Simulation summary

Calculations on arsenic incorporated on the sulfur sublattice (As_S) (next to 1 Ca and 3 Cd) in Ca₂HgCdS₄ [P3m1] (1 out of 16) with PBE yield a total magnetization of the cell of 1 Bohr magnetons and a maximum site-projected spin moment of 0.385 Bohr magnetons.
With PET-OMat-S (machine-learned potential), we obtain for Ga₄Ni₃ [C2/m] a bulk modulus K of 100 GPa.